DFT results

HSE06 + SOC gives mobile electrons in Ba$_{3}$P$_{6}$O$_{6}$N$_{8}$ (space group P$\bar{3}$) a Seebeck coefficient at 900 K (doping 1e+18 per cm³) of -745 μV/K, a Seebeck coefficient at 900 K (doping 1e+19 per cm³) of -547 μV/K, a Seebeck coefficient at 900 K (doping 1e+20 per cm³) of -349 μV/K and a Seebeck coefficient at 900 K (doping 1e+21 per cm³) of -154 μV/K. r2SCAN predicts that BaTiO$_{3}$ (space group P2$_{1}$/m) has an electronic permittivity of 3.22, an ionic permittivity of 10.1, a refractive index of 1.80, a birefringence of 0.156, a reflectance below the gap of 0.081 and an electronic polarisability of 9.77 Å³ per formula unit. As measured, BaTiO3 (P4mm) has an electronic permittivity of 5.4 and a refractive index of 2.365 (at 546 nm). As measured, BaTiO3 (tetragonal, P4mm) has a size of the birefringence of 0.055 (single crystal, at 589 nm, 298 K). r2SCAN gives BaPd$_{2}$S$_{4}$ (space group P2$_{1}$/m) a band edge's slope at 300 K (valence edge at a fixed lattice) of 0.22 meV/K, a band edge's zero point shift (valence edge at a fixed lattice) of 49 meV and a band edge's shift at 300 K (valence edge at a fixed lattice) of 97 meV. r2SCAN predicts that CeTi2O6 (space group C2/c) has a theoretical band gap of 1.8 eV. Experimentally, CeTi2O6 (C2/m) has a band gap of 2.7 eV. r2SCAN gives MnGaGe (space group P4/nmm) (remark: without LO-TO splitting) a highest zone-center phonon of 249 cm⁻¹. r2SCAN predicts that TiSnGeO6 (space group P-31c) has an isochoric specific heat at 298 K of 0.479 J/(g K). r2SCAN predicts that ScTaO$_{4}$ (space group P2$_{1}$/c) has a cohesive energy with spin-orbit coupling of 7.27 eV/atom. r2SCAN predicts that ullmannite-type BiIrTe has a highest polar longitudinal frequency of 192 cm-1. r²SCAN+U and HSE06 predicts that ZnNiP$_{2}$O$_{7}$ (space group P2$_{1}$/c) has a static dielectric constant of 7. r²SCAN + SOC gives holes in hexagonal La(OH)3 (space group P63/m) a highest power factor over relaxation time (300 K) of 4.9 ×10¹⁰ W/(m K² s), a highest power factor over relaxation time (600 K) of 13 ×10¹⁰ W/(m K² s) and a highest power factor over relaxation time (900 K) of 21 ×10¹⁰ W/(m K² s). r²SCAN + SOC gives holes in r-BN (space group R3m) a Seebeck coefficient at 900 K (doping 1e+18 per cm³) of 798 μV/K, a Seebeck coefficient at 900 K (doping 1e+19 per cm³) of 600 μV/K, a Seebeck coefficient at 900 K (doping 1e+20 per cm³) of 402 μV/K and a Seebeck coefficient at 900 K (doping 1e+21 per cm³) of 205 μV/K. r2SCAN predicts that Ba$_{2}$Hf$_{7}$O$_{16}$ (space group R$\bar{3}$) has a vibrational free energy (50 K) of 62 meV/atom, a vibrational free energy (100 K) of 61 meV/atom, a vibrational free energy (200 K) of 51 meV/atom, a vibrational free energy (298 K) of 33 meV/atom, a vibrational free energy (600 K) of -59 meV/atom and a vibrational free energy (1000 K) of -236 meV/atom. r²SCAN + SOC gives valence-band holes in half-Heusler LuNiSb (remark: The undoped crystal's own electrons and holes change the coefficient by 10 μV/K or more up to 10¹⁸ per cm³ at 300 K, up to 10¹⁹ at 600 K and up to 10²⁰ at 900 K, and the second set's often at heavier doping and lower temperature too. Those values hang on the gap, and on giving electrons and holes the same relaxation time. HSE06 gives these bands a gap of 0.31 eV) a Seebeck coefficient at 600 K (doping 1e+18 per cm³) of 88 μV/K, a Seebeck coefficient at 600 K (doping 1e+19 per cm³) of 230 μV/K, a Seebeck coefficient at 600 K (doping 1e+20 per cm³) of 183 μV/K and a Seebeck coefficient at 600 K (doping 1e+21 per cm³) of 57 μV/K. r²SCAN+rVV10 gives Sr$_{2}$ZnBiN (space group P2$_{1}$/m) (at 600 K) a cubic forces at classical thermal displacements percent of harmonic of 28, a four phonon percent of heat carrying phonons scattering of 12 and a tunnelling percent of conductivity of 12. r²SCAN+U and HSE06 predicts that NbV3O8 (space group Cm) (remark: signs depend on the cell's orientation) has a piezoelectric stress coefficient (e31) of -0.21 C/m², a piezoelectric stress coefficient (e32) of -0.07 C/m², a piezoelectric stress coefficient (e33) of 0.29 C/m² and a piezoelectric stress coefficient (e35) of -0.02 C/m². r2SCAN predicts that Sc$_{2}$OSe$_{2}$ (space group C2/m) (at 300 K) has a lattice thermal conductivity within one 100 nm grain (a) of 3.3 W/(m K), a lattice thermal conductivity within one 100 nm grain (b) of 7.4 W/(m K) and a lattice thermal conductivity within one 100 nm grain (c) of 2.3 W/(m K). r2SCAN gives BaI$_{2}$·2H$_{2}$O (space group C2/c) an electronic permittivity of 3.42, an ionic permittivity of 5.97, a refractive index of 1.85, a birefringence of 0.026, a reflectance below the gap of 0.089 and an electronic polarisability of 18.1 Å³ per formula unit. r2SCAN predicts that FeCo$_{6}$Ga$_{5}$ (space group Cmmm) has a mean on site force constant (Fe) of 170 N/m, a mean on site force constant (Co) of 153 N/m and a mean on site force constant (Ga) of 162 N/m. r²SCAN + SOC predicts that valence-band holes in ordered ZnSnAs$_{0.5}$P$_{1.5}$ (space group C2) (remark: The undoped crystal's own electrons and holes change the coefficient by 10 μV/K or more up to 10¹⁸ per cm³ at 900 K, and the second set's often at heavier doping and lower temperature too. Those values hang on the gap, and on giving electrons and holes the same relaxation time. r2SCAN usually makes a gap too narrow. HSE06 gives these bands a gap of 1.37 eV) has a Seebeck coefficient at 600 K (doping 1e+18 per cm³) of 595 μV/K, a Seebeck coefficient at 600 K (doping 1e+19 per cm³) of 399 μV/K, a Seebeck coefficient at 600 K (doping 1e+20 per cm³) of 219 μV/K and a Seebeck coefficient at 600 K (doping 1e+21 per cm³) of 81 μV/K. r2SCAN predicts that Ba2PdHfO6 (space group Fm-3m) has a highest polar longitudinal frequency of 693 cm-1. r2SCAN gives LaAlIrO$_{6}$ (space group P$\bar{3}$1c) an energy above hull of 16 meV/atom, a cohesive energy of 5.84 eV/atom, a density of 6.53 g/cm³, a formation energy with spin-orbit coupling of -2.325 eV/atom and a cohesive energy with spin-orbit coupling of 5.76 eV/atom. r2SCAN gives RbBe$_{2}$PH$_{2}$ (space group Cmcm) (at 300 K) a median speed (heat carriers along the worst direction) of 2.0 km/s and a median lifetime (heat carriers along the worst direction) of 22 ps. r²SCAN + SOC gives mobile electrons in BaO (space group P6$_{3}$/mmc) a highest power factor over relaxation time (300 K) of 6.3 ×10¹⁰ W/(m K² s), a highest power factor over relaxation time (600 K) of 24 ×10¹⁰ W/(m K² s) and a highest power factor over relaxation time (900 K) of 50 ×10¹⁰ W/(m K² s). HSE06 + SOC predicts that holes in HfTiSe4 (space group P2/m) has a Seebeck coefficient at 600 K (doping 1e+18 per cm³) of 146 μV/K, a Seebeck coefficient at 600 K (doping 1e+19 per cm³) of 248 μV/K, a Seebeck coefficient at 600 K (doping 1e+20 per cm³) of 139 μV/K and a Seebeck coefficient at 600 K (doping 1e+21 per cm³) of 50 μV/K. r2SCAN gives Ba3ZnTe2O9 (space group P-3m1) (remark: has imaginary modes) a most imaginary phonon frequency of -692 cm-1. r²SCAN + SOC predicts that electrons in Ruddlesden–Popper Cs2SnI2Cl2 (space group I4/mmm) has a Seebeck coefficient at 300 K (doping 1e+18 per cm³) of -431 μV/K, a Seebeck coefficient at 300 K (doping 1e+19 per cm³) of -234 μV/K, a Seebeck coefficient at 300 K (doping 1e+20 per cm³) of -65 μV/K and a Seebeck coefficient at 300 K (doping 1e+21 per cm³) of -30 μV/K. r²SCAN+rVV10 predicts that Ba$_{4}$SnP$_{4}$ (space group P4$_{2}$/nmc) (at 300 K) has a cubic forces at classical thermal displacements percent of harmonic of 20, a four phonon percent of heat carrying phonons scattering of 8 and a tunnelling percent of conductivity of 8. r2SCAN gives La3MnInS7 (space group #173) (T = 600 K) a lattice thermal conductivity within one 100 nm grain (a) of 0.61 W/(m K), a lattice thermal conductivity within one 100 nm grain (b) of 0.61 W/(m K) and a lattice thermal conductivity within one 100 nm grain (c) of 0.83 W/(m K). r²SCAN+U+rVV10 and HSE06 predicts that MnSO$_{4}$·5H$_{2}$O (space group P$\bar{1}$) has a strongest infrared line of 3452 cm-1, a strongest infrared line's intensity of 2436 km/mol, a total infrared intensity of 18950 km/mol and a highest polar longitudinal frequency of 3713 cm-1. r2SCAN predicts that AgZnAsS$_{3}$ (space group Cc) has a largest shear thickness coupling k2 of 1.9 %, a largest clamped film e31f of 0.20 C/m² and a largest harvesting figure of 0.35 GPa. r2SCAN predicts that Sr3(BO3)P (space group P63/mmc) (at 600 K) has a median free path (heat carriers) of 20 nm, a median speed (heat carriers) of 2.8 km/s and a median lifetime (heat carriers) of 4.5 ps. HSE06 + SOC gives electrons in GaGeAsSe (space group P3m1) a highest power factor over relaxation time (with a coefficient of at least 100 microvolt per K, 300 K) of 20 ×10¹⁰ W/(m K² s).